DFT results

- hexagonal molybdenum phosphide(10-11) surface: the study of adsorption in HSE06+D4 (starting from r2SCAN's structures) energy change on hydrogen adsorption using the HSE06 hybrid functional with Grimme's D4 dispersion -0.97 eV, energy change on nitrogen adsorption using the HSE06 hybrid functional with Grimme's D4 dispersion -0.68 eV, HSE06-D4 adsorption energy of H relative to that of N -0.28 eV
- MgMo9Zn7Al18Ge(100) surface (#1): the study of adsorption in HSE06+D4 (starting from r2SCAN's structures) (remark: on one of two sides that nearly tie) energy change on hydrogen adsorption using the HSE06 hybrid functional with Grimme's D4 dispersion -0.78 eV, HSE06-D4 adsorption energy of H relative to that of N 1.05 eV
- W4ReSi10 (I4/m), (310) surface: the study of adsorption in HSE06+D4 (starting from r2SCAN's structures) energy change on hydrogen adsorption using the HSE06 hybrid functional with Grimme's D4 dispersion -0.69 eV, energy change on chlorine adsorption using the HSE06 hybrid functional with Grimme's D4 dispersion -1.43 eV, HSE06-D4 adsorption energy of H relative to that of Cl 0.74 eV
- W5ReSi12 (Cmme), (001) surface: the study of adsorption in HSE06+D4 (starting from r2SCAN's structures) energy change on hydrogen adsorption using the HSE06 hybrid functional with Grimme's D4 dispersion -0.84 eV, energy change on chlorine adsorption using the HSE06 hybrid functional with Grimme's D4 dispersion -1.02 eV, HSE06-D4 adsorption energy of H relative to that of Cl 0.18 eV
- BaIrF6 (barium hexafluoroiridate(IV)) (#148), (11-20) facet: the study of adsorption in HSE06+D4 (starting from r2SCAN's structures) energy change on hydrogen adsorption using the HSE06 hybrid functional with Grimme's D4 dispersion -0.96 eV
- Zn3MoN4(100) surface (#215), slab: large: the study of adsorption in HSE06+D4 (starting from r2SCAN's structures) energy change on hydrogen adsorption using the HSE06 hybrid functional with Grimme's D4 dispersion -0.61 eV
- TmTa2Pt15Sn2 (P4/mmm), (001) surface: the study of adsorption in HSE06+D4 (starting from r2SCAN's structures) energy change on hydrogen adsorption using the HSE06 hybrid functional with Grimme's D4 dispersion -0.78 eV, energy change on sulfur adsorption using the HSE06 hybrid functional with Grimme's D4 dispersion -2.60 eV, HSE06-D4 adsorption energy of H relative to that of S 1.82 eV
- Y2Pd2O5 (P42/m), (110) surface, slab: large: the study of adsorption in HSE06+D4 (starting from r2SCAN's structures) energy change on hydrogen adsorption using the HSE06 hybrid functional with Grimme's D4 dispersion -0.71 eV
- V2Se9(010) surface (#15): the study of adsorption in HSE06+D4 (starting from r2SCAN+rVV10's structures) energy change on hydrogen adsorption using the HSE06 hybrid functional with Grimme's D4 dispersion 0.93 eV
- CaCu3Al2(101) surface (#62): the study of adsorption in HSE06+D4 (starting from r2SCAN's structures) energy change on hydrogen adsorption using the HSE06 hybrid functional with Grimme's D4 dispersion -0.74 eV, energy change on nitrogen adsorption using the HSE06 hybrid functional with Grimme's D4 dispersion -0.85 eV, HSE06-D4 adsorption energy of H relative to that of N 0.11 eV
- CuAg5 (Cmmm), (010) surface: the study of adsorption in HSE06+D4 (starting from r2SCAN's structures) energy change on hydrogen adsorption using the HSE06 hybrid functional with Grimme's D4 dispersion 0.05 eV, CO adsorption energy (HSE06+D4) -0.25 eV, ΔΔE_ads(H − CO) with the D4-corrected HSE06 hybrid functional 0.30 eV
- Ti5Mo2Zn2C6(0001) surface (#164), slab: large: the study of adsorption in HSE06+D4 (starting from r2SCAN's structures) energy change on hydrogen adsorption using the HSE06 hybrid functional with Grimme's D4 dispersion -0.33 eV